Computed values

polar orthorhombic (Pca21) Hf0.5Zr0.5O2 with Ti on 6.25% of the cation sites, (001) film, -2% biaxial strain, one Hf15Zr15Ti2O64 SQS by r2SCAN+rVV10 → theoretical density 8.297 g/cm^3, effective polar optical phonon frequency 321 cm-1
gaseous ZrCl2(NMe2)2⁺, doublet, cation of: dichlorobis(dimethylamido)zirconium by ωB97X-D3(BJ) → minimum Hirshfeld spin population on a single dimethylamido ligand 0.16, highest Hirshfeld spin population of any NMe2 group 0.89
Mo(110)-(2×1)-O (θ = 1/2, 3-fold hollow sites), Cl atom (bonded to 3 Mo of the surface; one of 2 alike) of reacted Si2Cl6 (split into Cl4Si2 (on O) and 2 × Cl (on Mo)), coverage = 0.89/nm2 by RPBE ΔSCF on r2SCAN+rVV10 geometries (remark: its lab check passed, but had no case like this; other products may be lower) → Cl 2p3/2 binding energy (referenced to the Fermi level, calibrated to one measured line) 198.90 eV
the reaction AlH(acac)* → Al(acac)* + H* on Ru(0001), acac: acetylacetonate by rev-vdW-DF2 → length of the breaking Al-H bond in the transition state 2.47 angstrom, absolute value of the transition-state imaginary frequency, frozen slab 366 cm-1, transition-state net Bader charge of the adsorbate 0.83 e, change in forward activation energy on including zero-point energy -0.07 eV
amorphous SiO2 with a surface OH concentration of 4.1 × 10¹⁴ cm⁻², etch step (*O)3SiF + H2O(g) + H2O(g) → (*O)2SiF(OH) + *OH + H2O(g) (H2O breaking the Si-O back bond, with a second H2O as the proton's relay), site: Si, initial bonds: F 1.58 Å, O 1.60 Å, O 1.61 Å, O 1.63 Å, bond broken: 1.61 Å, cell area: 1.45 nm² by r2SCAN+rVV10 (remark: this method missed its lab check on barriers; a higher saddle may lie on the way; one patch of a glass that a learned potential made; one site of one small amorphous model; other bonds change too; the reference surface relaxed to a lower form; the surface is metastable, as it has a lower form) → forward barrier from the adsorbed state 0.85 eV, saddle-point energy relative to the separated-reactant asymptote -0.42 eV, energy barrier for the back reaction from the adsorbed product complex 1.48 eV
reaction SiHI2* → SiI2* + H* on CsCl-type RuSi(110) by non-spin-polarized r2SCAN+rVV10//rev-vdW-DF2 (remark: the same calculation in rev-vdW-DF2 missed its lab check; these minima needn't be the lowest) → forward E_b with the local minimum just ahead of the TS on the path as initial state 0.522 eV, E_a,rev from the local minimum directly following the TS 0.229 eV
the aqueous cleavage of the Si-Si bond of Si(OH)-Si at a corner of a ten-atom cage cut from silicon and capped with H, as on a (111) face (a cluster model of silicon) by water, 3 further explicit waters, in pure water, associative path by ωB97M-V/C-PCM//B3LYP-D4 (remark: this method missed its lab check; the vibrations don't confirm a saddle) → G(TS1) − G(separated reactants) for Si–O bond formation with H transfer at 25 °C 106.5 kJ mol⁻¹
bare Si0.5Ge0.5(100), with buckled dimers (p(2×2)), Ge2H6 adsorbed, 1.22 nm² cell by transition-state theory on rev-vdW-DF2//r2SCAN+rVV10 (remark: not checked against measurements; one random arrangement of the alloy) → E_a(molecular desorption, 250 °C) in the Arrhenius rate law 0.50 eV, 150 °C rate constant for desorption as the intact molecule, as log10(k/s⁻¹) 10.1, 250 °C rate constant for desorption as the intact molecule, as log10(k/s⁻¹) 11.3, 350 °C rate constant for desorption as the intact molecule, as log10(k/s⁻¹) 12.0, 450 °C rate constant for desorption as the intact molecule, as log10(k/s⁻¹) 12.5